DFT results

At the r2SCAN+rVV10 level, Pd_5 on Si(111):CH<sub>3</sub>, one CH<sub>3</sub> per outermost Si atom (lowest form found, unreacted with the surface) (remark: this method missed its lab check; an atom lies within the surface; the lowest form lies wholly beneath the top layer; includes a change of depth between the clusters; rests on an intact structure that is metastable against reacting with the surface; the flat form isn't level) shows an E<sub>frag</sub> (3 + 2 atoms, fragments adsorbed) of 5.57 eV.
At the PBEsol level, a 5-atom Fe cluster on monolayer 1T-HfS2 (lowest form found, unreacted with the surface) (remark: the same calculation in r2SCAN+rVV10 missed its lab check; rests on an intact structure that is metastable against reacting with the surface; a cluster reacted with the surface in this method; the flat form isn't level) shows an E<sub>frag</sub> (3 + 2 atoms, fragments adsorbed) of -0.06 eV.